Simulation summary

Cl2Cu2O5Te2 (P-4, tetragonal), (100) surface plane, terminated by half a layer of O, with Cl beneath by r²SCAN -> outward relaxation of surface O atoms relative to the slab center 0.05 Å
tetragonal OSn, (103) surface plane, Sn-terminated, with O beneath by r2SCAN+rVV10 -> outward relaxation of surface Sn atoms relative to the slab center 0.06 Å
Ba3CdO9Ta2 (P-3m1, trigonal), (01-12) surface plane, terminated by half a layer of O, with BaTa beneath by r²SCAN -> outward relaxation of surface O atoms relative to the slab center 0.34 Å
Al3Os2 (I4/mmm, tetragonal), (001) surface plane, Al-terminated, with Os beneath by r²SCAN -> outward relaxation of surface Al atoms relative to the slab center -0.08 Å